hexagonal CuFe$_{2}$Hf$_{3}$Sn$_{3}$ in No. 189
functional: DFT-PBEsol
heat of formation: -0.29 eV per atom

Ga2V3S6 in P-3m1
functional: DFT-r2SCAN
net magnetic moment μ: 0.00 Bohr magnetons per atom

cubic Co$_{2}$MnMo in No. 216
functional: DFT-r2SCAN
atomic volume: 12.6 Å^3/atom

rhombohedral F$_{6}$InV(11$\bar{2}$3) in No. 148
functional: DFT-r2SCAN
ionization energy: 6.68 eV

Sr2ZnSiS5 in P21/c
functional: PET-MAD, harmonic, on a structure that the potential relaxed and DFT didn't
frequency of the softest zone-centre optic mode with a machine-learning interatomic potential (negative when imaginary): 36 cm⁻¹
ML-potential frequency of the top Gamma-point phonon excluding the LO shift: 541 cm⁻¹
lowest vibrational wavenumber among modes that double the unit cell (machine-learned force field, negative when imaginary): -19 cm⁻¹
MLIP minimum phonon frequency ω$_{min}$ (negative if imaginary, otherwise 0): -19 cm⁻¹
phonon ω$_{max}$ (MLIP): 548 cm⁻¹

orthorhombic ε-gallium(III) oxide, no spin
functional: DFT-r2SCAN
volumetric mass density: 6.13 g/cm3
energy of cohesion: 4.91 eV per atom
measured: Ga2O3 (α, R-3c): density = 6.44 g/cm³ (X-ray density); Ga2O3 (β, monoclinic, C2/m): cohesive energy = 4.9031 eV per atom (0 K)

tetragonal KSbTe$_{6}$Tl$_{8}$ in No. 87
functional: r2SCAN+rVV10
atomic volume: 32.8 Å^3/atom

monoclinic Cu$_{5}$S$_{4}$Y in No. 9
functional: r2SCAN+rVV10
net magnetic moment μ: 0.00 Bohr magnetons per atom

CuTe2Cl in Pcca
functional: optB86b-vdW
net magnetic moment μ: 0.00 Bohr magnetons per atom

rhombohedral BeMnO$_{3}$ in No. 148
functional: r2SCAN+U
maximum local moment m$_{max}$: 2.57 μB
magnetisation μ$_{0M}$: 0.00 T
E(lowest non-FM order) − E(FM): -13 meV per magnetic atom

trigonal Sb$_{3}$SnSrY in No. 156
functional: DFT-r2SCAN
heat of formation: -0.84 eV per atom

cubic Ni$_{23}$P$_{6}$ in No. 225
functional: DFT-PBEsol
atomic volume: 11.0 Å^3/atom

orthorhombic Al$_{2}$LiO$_{6}$Sb in No. 31, no spin
functional: r2SCAN+rVV10
atomic volume: 9.6 Å^3/atom

NiTe3O8 in Ia-3
functional: HSE06+D3
atomic volume: 12.4 Å^3/atom

orthorhombic Ba$_{2}$Mn$_{2}$O$_{5}$(120) in No. 40
functional: DFT-r2SCAN
specific surface energy: 0.91 J/m^2

hexagonal MoO$_{2}$Sc in No. 194
functional: DFT-r2SCAN
heat of formation: -2.48 eV per atom

orthorhombic Cu$_{2}$Mn$_{3}$Te$_{4}$ in No. 60
functional: DFT-r2SCAN
heat of formation: -0.34 eV per atom

triclinic K$_{4}$O$_{5}$Pb in No. 2
functional: DFT-r2SCAN
heat of formation: -1.25 eV per atom

monoclinic Bi$_{2}$Te$_{5}$Zn$_{2}$ in No. 6
functional: the learned potential PET-MAD, at its own relaxed structure and not DFT's
equilibrium volume predicted by a machine-learned interatomic potential: 32.89 Å^3/atom
E$_{f}$ (MLIP energies, MLIP-relaxed geometries): -0.385 eV per atom
MLIP energy above competing phases (MLIP-relaxed structures): 40 meV per atom

ScVAsSe2 in R3m
functional: r2SCAN+rVV10
remark: the magnetic order is undecided
net magnetic moment μ: 0.00 Bohr magnetons per atom

monoclinic La$_{2}$NiO$_{5}$ in No. 14
functional: r2SCAN+U
atomic volume: 12.4 Å^3/atom

cubic Ba$_{2}$NiO$_{6}$Th in No. 225, compare: mixture
functional: PBEsol against the same mixture
E(compound) − E(competing-phase mixture) in PBEsol: 55 meV per atom

rhombohedral Mn$_{7}$Nb$_{4}$Zr$_{2}$(0001) in No. 166
functional: DFT-r2SCAN
electron work function: 3.24 eV

monoclinic Ru$_{6}$Si in No. 11
functional: DFT-r2SCAN
volumetric mass density: 11.30 g/cm3
signed distance to the hull of all other phases (positive above): 121 meV per atom
energy of cohesion: 6.13 eV per atom
density of states at the Fermi level: 0.73 per eV per atom